Calculated properties

Formula  Space group  Functional  Result
Ti2Tl6O6S  P21/m, #11  r2SCAN+rVV10  maximum M2 (longitudinal acoustic mode) 720.47 10⁻¹⁵ s³/kg; max. Brillouin FOM (n⁷p²/ρv) 4184 10⁻⁹ m² s/kg; dn_avg/dP 102.21 10⁻³ per GPa
VKCl6  R-3, #148  r2SCAN+rVV10  maximum M2 (longitudinal acoustic mode) 509.64 10⁻¹⁵ s³/kg; max. Brillouin FOM (n⁷p²/ρv) 7015 10⁻⁹ m² s/kg; dn_avg/dP 128.42 10⁻³ per GPa; maximum stress-optic constant C 150.08 per TPa
Cs4Te2Se3S  Pm, #6  r2SCAN+rVV10  maximum M2 (longitudinal acoustic mode) 2059.96 10⁻¹⁵ s³/kg; max. Brillouin FOM (n⁷p²/ρv) 2836.7 10⁻⁹ m² s/kg; dn_avg/dP 104.08 10⁻³ per GPa; maximum stress-optic constant C 305.8 per TPa